Computed values

Compound, Symmetry, Case, Functional, Remark, Result
Na2MoCl2F4, C2/m, -, DFT (PBEsol), doubtful: the cell and its end members may not have kept one structure, enthalpy of mixing ΔH_mix from the P-31m end members Na₂MoF₆ and Na₂MoCl₆ -36.59 meV atom⁻¹
Ba₂In₇Al, P-4m2, -, hybrid DFT (HSE06), -, average DOS within approximately ±0.4 eV of the Fermi level 0.245 states/eV per atom
RuCuZn2, C2/m, "neutral O interstitial, 36-atom cell", DFT (r2SCAN), -, largest atomic shift in the host crystal 0.245 angstrom
V₂GeO₆, C2/m, -, DFT (PBEsol), -, volume 10.1 Å3/atom